Computed values

Within LAK, Fe8OsAl6Si9 in P-1 is found to have a calculated smallest vertical gap minus band gap with the Lebeda–Aschebrock–Kümmel (LAK) functional of 0.08 eV. Within LAK, Li3MgGeP3 in Cc is found to have a calculated smallest vertical gap minus band gap with the Lebeda–Aschebrock–Kümmel (LAK) functional of 0.06 eV.